{"formula": "C40 chromium disilicide", "xc": "DFT (PBEsol)", "softest optical mode frequency at q = 0 (negative if unstable) [cm^-1]": 205.3}
{"formula": "K2NiF4-type Rb2MgF4", "sg": "I4/mmm", "case": "+3% uniaxial strain along [100]", "xc": "MACE-MPA-0 (machine-learned potential)", "softest optical mode frequency at q = 0 (negative if unstable) [cm^-1]": 73.73}
{"formula": "InGa5As6", "sg": "Pmm2", "xc": "r2SCAN meta-GGA", "softest optical mode frequency at q = 0 (negative if unstable) [cm^-1]": 51.48, "mean κ_lat (T = 300 K) [W/m·K]": 22.16, "direction-averaged lattice contribution to the thermal conductivity at room temperature with every element isotopically pure [W/m·K]": 22.41}
{"formula": "Rh3Ir", "sg": "Pm-3m", "case": "-3% uniaxial strain along [001]", "xc": "HSE06 hybrid DFT", "softest optical mode frequency at q = 0 (negative if unstable) [cm^-1]": 154.6}
{"formula": "ordered Zr0.5Ti0.5V2", "sg": "F-43m", "xc": "DFT (PBEsol)", "softest optical mode frequency at q = 0 (negative if unstable) [cm^-1]": 70.79}
{"formula": "copper(II) sulfide", "sg": "P6_3mc", "case": "-2.4% biaxial strain in the (0001) plane", "xc": "r2SCAN meta-GGA", "softest optical mode frequency at q = 0 (negative if unstable) [cm^-1]": 28.45}
{"formula": "FePtNi", "sg": "I4mm", "case": "+2.4% biaxial strain in the (110) plane", "xc": "PET-OMat-S (machine-learned potential)", "softest optical mode frequency at q = 0 (negative if unstable) [cm^-1]": 104.8}
{"formula": "NbPt3", "sg": "Pm-3m", "case": "-0.5% biaxial strain in the (001) plane", "xc": "DFT (PBEsol)", "softest optical mode frequency at q = 0 (negative if unstable) [cm^-1]": 105.1}
{"formula": "HfTiSi2S8", "sg": "I-4m2", "case": "-0.75% uniaxial strain along [100]", "xc": "DFT (PBEsol)", "softest optical mode frequency at q = 0 (negative if unstable) [cm^-1]": -58.59}
{"formula": "Cs3NaMoWO8", "sg": "P3m1", "case": "-1% biaxial strain in the (0001) plane", "xc": "r2SCAN meta-GGA", "softest optical mode frequency at q = 0 (negative if unstable) [cm^-1]": 38.86, "mean clamped-ion dielectric constant": 2.755, "static refractive index n(0) averaged over directions": 1.660, "birefringence n_∥ − n_⊥ relative to the optic axis": 0.030}
{"formula": "Mg2PbS3", "sg": "P-3m1", "xc": "DFT (PBEsol)", "softest optical mode frequency at q = 0 (negative if unstable) [cm^-1]": 74.45}
{"formula": "beta-lead dioxide", "xc": "r2SCAN meta-GGA", "softest optical mode frequency at q = 0 (negative if unstable) [cm^-1]": 45.54}
{"formula": "Si4C3Ge", "sg": "Pmm2", "xc": "PET-MAD-S 1.6 (machine-learned potential)", "softest optical mode frequency at q = 0 (negative if unstable) [cm^-1]": 164.1}
{"formula": "La3Hg2", "sg": "I4/mmm", "xc": "r2SCAN meta-GGA", "softest optical mode frequency at q = 0 (negative if unstable) [cm^-1]": 28.90}
{"formula": "barium iron tantalate", "sg": "Fm-3m", "xc": "DFT (PBEsol)", "remark": "not the ground state", "softest optical mode frequency at q = 0 (negative if unstable) [cm^-1]": 119.6}
{"formula": "NaLiAu2F8", "sg": "C2/m", "case": "+2.4% biaxial strain in the (001) plane", "xc": "DFT (PBEsol)", "softest optical mode frequency at q = 0 (negative if unstable) [cm^-1]": -87.24}
{"formula": "HfZrPb", "sg": "P4/nmm", "case": "on the lattice of HfZrSn", "xc": "DFT (PBEsol)", "softest optical mode frequency at q = 0 (negative if unstable) [cm^-1]": 60.53}
{"formula": "Mg2ScAg", "sg": "F-43m", "xc": "HSE06 hybrid DFT", "softest optical mode frequency at q = 0 (negative if unstable) [cm^-1]": 115.2}
{"formula": "B3As2Sb", "sg": "P3m1", "case": "-2.25% biaxial strain in the (10-10) plane", "xc": "DFT (PBEsol)", "softest optical mode frequency at q = 0 (negative if unstable) [cm^-1]": 95.52, "mean κ_lat (T = 300 K) [W/m·K]": 331.8, "phonon thermal conductivity perpendicular to the c-axis at room temperature [W/m·K]": 403.6, "c-axis κ_lat at room temperature [W/m·K]": 188.1, "direction-averaged lattice contribution to the thermal conductivity at room temperature with every element isotopically pure [W/m·K]": 385.7}
{"formula": "BeMn2O3", "sg": "Imm2", "xc": "r2SCAN meta-GGA", "remark": "not the ground state", "softest optical mode frequency at q = 0 (negative if unstable) [cm^-1]": 111.2}
{"formula": "MoGeSi", "sg": "P-62m", "xc": "HSE06 hybrid DFT", "softest optical mode frequency at q = 0 (negative if unstable) [cm^-1]": -71.10}
{"formula": "YPd2Ga", "sg": "P6_3/mmc", "case": "at 9 GPa", "xc": "CHGNet 0.3.0 (machine-learned potential)", "softest optical mode frequency at q = 0 (negative if unstable) [cm^-1]": 53.80}
{"formula": "ScRh3B2", "sg": "P6/mmm", "xc": "SOGGA", "softest optical mode frequency at q = 0 (negative if unstable) [cm^-1]": 17.25}
{"formula": "RuCu3Al4", "sg": "Cmmm", "xc": "DFT (PBEsol)", "softest optical mode frequency at q = 0 (negative if unstable) [cm^-1]": 103.2, "electron-phonon coupling strength λ": 0.466, "electron mean free path (EMFP) at room temperature [nm]": 10.69}